MACE-MPA-0 (machine-learned potential) run on Mg2Sn2SiO8 in C2/m, #12 finished: formation energy from the elements = -2.22 eV per atom
optB88-vdW run on Lu3CP in Cmcm, #63 (remark: doubtful: it includes the strain energy of another functional's geometry) finished: formation energy from the elements = -0.91 eV per atom
SOGGA run on ordered Si2.5Ge1.5C in R3m, #160 (remark: doubtful: it includes the strain energy of another functional's geometry) finished: formation energy from the elements = 0.34 eV per atom
DFT (PBEsol) run on Sc6RuSe2 in P-62m, #189 finished: formation energy from the elements = -0.88 eV per atom
r2SCAN meta-GGA run on B3AlP3As in Pmm2, #25 finished: formation energy from the elements = -0.29 eV per atom
LAK run on Ni5Ag2Sb in I4/mmm (remark: doubtful: it includes the strain energy of another functional's geometry) finished: formation energy from the elements = 0.20 eV per atom
DFT (PBEsol) run on BaIn6Pb2 in P4/mmm, #123 finished: formation energy from the elements = -0.13 eV per atom
DFT (PBEsol) run on ZrPd3Te2Se6 in P1, #1 finished: formation energy from the elements = -0.51 eV per atom
PET-MAD-S 1.6 (machine-learned potential) run on Cs2HfF4Cl2 in C2/m finished: formation energy from the elements = -3.25 eV per atom
r2SCAN meta-GGA run on K2Na2PoTe in P4/nmm finished: formation energy from the elements = -1.14 eV per atom
r2SCAN meta-GGA run on tin carbide in P-4m2, #115 finished: formation energy from the elements = 1.20 eV per atom
DFT-LDA run on Hf4PbSe8Te2 in P3m1, #156 (remark: doubtful: it includes the strain energy of another functional's geometry) finished: formation energy from the elements = -0.97 eV per atom